A sheet of MoSe2 (+0.5% biaxial strain in its plane) was studied in revPBE, where its lowest zone-center optical phonon frequency (negative if imaginary) equals 153.9 cm^-1.
Ga2AlSb3 (space group P63mc) was studied in r²SCANh, where its calculated band-gap energy equals 0.8 eV.